DFT results

According to RPBE, C segregated at the fcc Ir Σ5 (310)[001] symmetric tilt GB (GB solute coverage = 1.07 atoms nm⁻²) (remark: the same calculation in r2SCAN missed its lab check) has a segregation energy from its most stable site in bulk Ir (negative if bound) (most stable site) of -1.70 eV.